Q: What does r²SCAN-L give for rhombohedral Ba₂Cr₂O₈Sr (space group R3m)?
A: The D(E) averaged from about 0.4 eV below to about 0.4 eV above E_F is 0.394 states/eV per atom, the spin polarization near the Fermi level is 99.97 % and the largest local spin magnetic moment μ_spin is 0.948 μB.

Q: What does r2SCAN give for a (112̄0)-oriented surface of trigonal O₆RuTeTl (space group P312) (7.9 Å thick film) (remark: doubtful: it includes the strain energy of another functional's geometry)?
A: The E_surf is 0.59 J m⁻².

Task: estimate the HSE06 result for a neutral Pd vacancy defect (13-fold site) in monoclinic Ag₂AlPd₃ (space group C2/m) (36-atom supercell).
Answer: D(E) averaged from about 0.4 eV below to about 0.4 eV above E_F 0.220 states/eV per atom

Task: estimate the rev-vdW-DF2 result for trigonal F₂O₆P₂Sn (space group P3̄).
Answer: atomic volume 13.5 Å^3/atom

Q: What does PBEsol give for a Zn substitutional on Fe in monoclinic FeLaO₆SnSr (space group Pc) (1/4 substitution) (remark: not the ground state)?
A: The calculated E_gap (HOMO-LUMO) is 0.000 eV.

Q: What does PBEsol+DMFT give for orthorhombic Ge₂NbTiZr (space group Cmmm)?
A: The largest long-lived d-shell local moment in the paramagnetic state is 0.190 μB, the highest instantaneous on-site magnetic moment of the d electrons is 1.743 μB and the quasiparticle mass renormalisation is 1.121.

Q: What does HISS give for a (0 1 0)-oriented surface of orthorhombic Br₂Li₅N (space group Immm) (12.0 Å thick film)?
A: The conduction band minimum below the vacuum level is 1.51 eV.

Q: What does HSE06 give for a (0 0 1)-oriented surface of orthorhombic GdLiO₂ (space group Pnma) (7.9 Å thick film)?
A: The calculated band gap is 3.12 eV.

Task: estimate the MACE-MPA-0+D3(BJ) (machine-learned potential) result for monoclinic Li₄Nb₄O₇S (space group Cm).
Answer: polycrystalline transverse sound velocity 3.799 km s⁻¹ and elastic Debye temperature θ_D 574.9 K

Q: What does HISS give for a (0 1 0)-oriented surface of monoclinic BaCF (space group C2/m) (6.5 Å thick film)?
A: The calculated minimum direct band gap is 4.488 eV.

Q: What does r2SCAN give for cubic FeIrTi₂ (space group Fm3̄m)?
A: The D(E) averaged from about 0.4 eV below to about 0.4 eV above E_F is 0.502 states/eV per atom, the spin polarization near the Fermi level is 43.51 % and the largest local spin magnetic moment μ_spin is 1.797 μB.

Task: estimate the LDA result for a neutral Ca-on-La antisite in CaLa6Te8 (space group I4/mmm) (30-atom cell) (remark: doubtful).
Answer: D(E) averaged from about 0.4 eV below to about 0.4 eV above E_F 0.480 states/eV per atom

Q: What does r2SCAN give for a neutral Cu-on-Pt antisite defect (next to 3 Au, 6 Cu and 3 Pt) in monoclinic Au₂Cu₄Pt₃ (space group C2/m) (36-atom supercell)?
A: The D(E) averaged from about 0.4 eV below to about 0.4 eV above E_F is 0.401 states/eV per atom.

Q: What does PET-OMat-S (machine-learned potential) give for tetragonal Ga₄ScTi₂ (space group I4/mmm)?
A: The formation enthalpy is -0.52 eV/atom.

Task: estimate the PBEsol result for a (0 0 1)-oriented surface of orthorhombic CdPb₂S₃ (space group Cmcm) (8.7 Å thick film).
Answer: E_surf 0.27 J m⁻²

Q: What does B1WC give for a neutral Al vacancy defect in hexagonal Al₂As₂Sr (space group P6₃/mmc) (40-atom supercell) (remark: doubtful)?
A: The total magnetization of the cell is 0.500 μB and the largest local spin magnetic moment μ_spin is 0.018 μB.

Task: estimate the HSE06 result for a (10-10) film of AsHfRh (about 11 Å thick, orientation given in the ordered crystal's axes, with chromium in place of the outermost hafnium).
Answer: calculated band gap 0.00 eV

Task: estimate the HSE06+D3(BJ) result for As substituting for Te (site 2 of 2) in Pt3Se4Te2 (space group R3) (1 in 8).
Answer: D(E) averaged from about 0.4 eV below to about 0.4 eV above E_F 0.148 states/eV per atom

Q: What does rev-vdW-DF2 give for an As substitutional on P in orthorhombic Ba₅P₂Sb (space group Fmmm) (1/8 substitution)?
A: The D(E) averaged from about 0.4 eV below to about 0.4 eV above E_F is 0.540 states/eV per atom.

Q: What does HSE12s+SOC give for monoclinic GeSnTe (space group P2₁/m)?
A: The calculated band gap is 0.00 eV.

Task: estimate the r²SCAN+rVV10 result for Ag2Mn2TiSe6 (space group P-31m).
Answer: D(E) averaged from about 0.4 eV below to about 0.4 eV above E_F 0.388 states/eV per atom, spin polarization near the Fermi level 87.68 % and largest local spin magnetic moment μ_spin 4.006 μB

Task: estimate the r2SCAN result for triclinic Au₃Co₄CuNi₂Pt₆ (space group P1) (remark: doubtful: it includes the strain energy of another functional's geometry).
Answer: mixing energy relative to Co₂Pt₃NiCu₂ and Co₂Pt₃NiAu₂ in the C2/m structure 2.221 meV per atom

Q: What does r2SCAN give for a Re substitutional on Zn in ordered chalcopyrite P₂SnZn (1/8 substitution)?
A: The lattice parameter along the a axis is 5.662 Å, the lattice parameter c is 11.31 Å, the mean distance between the dopant and its 4 nearest neighbours is 2.275 Å and the volume change per atom is 0.233 %.

Task: estimate the PBEsol result for tetragonal Ag₂PtY (space group I4/mmm).
Answer: elastic Debye temperature θ_D 235.2 K

Task: estimate the HSE06 result for a Hg substitutional on Zn in monoclinic In₅Zn₂Zr₄ (space group P2/m) (Hg doping level: 16.7%).
Answer: D(E) averaged from about 0.4 eV below to about 0.4 eV above E_F 0.328 states/eV per atom

Q: What does MACE-MPA-0 (machine-learned potential) give for monoclinic FeNi₂Rh₈Ru (space group Cm)?
A: The polycrystalline transverse sound velocity is 3.114 km s⁻¹ and the elastic Debye temperature θ_D is 435.3 K.

Task: estimate the HSE06 result for a neutral Ta vacancy defect in tetragonal Ga₄TaZn₂ (space group I4/mmm) (28-atom supercell).
Answer: D(E) averaged from about 0.4 eV below to about 0.4 eV above E_F 0.172 states/eV per atom

Task: estimate the mBEEF result for a (1 0 0)-oriented surface of orthorhombic Sc₂Te₃ (space group Fddd) (8.1 Å thick film) (remark: doubtful: it includes the strain energy of another functional's geometry).
Answer: E_surf 0.62 J m⁻²

Task: estimate the PET-OMat-S (machine-learned potential) result for a (1 0 1)-oriented surface of tetragonal Fe₄Hf₅Nb (space group P4/mmm) (12.2 Å thick film).
Answer: E_surf 2.34 J m⁻²

Q: What does SevenNet-l3i5+D3(BJ) (machine-learned potential) give for a sheet of trigonal O₈Re₂Zn (space group P3̄m1) (1-layer slab)?
A: The formation enthalpy is -1.51 eV/atom.

Task: estimate the LDA result for a (0 1 0)-oriented surface of orthorhombic SbTi₅ (space group Cmmm) (13.0 Å thick film) (remark: doubtful: it includes the strain energy of another functional's geometry).
Answer: E_surf 2.49 J m⁻²

Q: What does HSE06 give for a (0 1 0)-oriented surface of monoclinic Ag₂Cr₂MnS₆ (space group C2/m) (10.2 Å thick film)?
A: The ⟨d_NN⟩ is 2.338 Å, the distance between the top and bottom atomic planes of the slab is 8.778 Å and the shortest interatomic contact is 2.259 Å.